Task: estimate the r2SCAN result for Au4YLa in P4/mmm.
Answer: Au 5d PDOS per atom integrated over occupied states 9.6 and DOS-weighted average of E − E_F over occupied Au 5d states -4.77 eV

Task: estimate the r2SCAN result for BiGaAu4 in C2/m.
Answer: theoretical band gap E_g 0.00 eV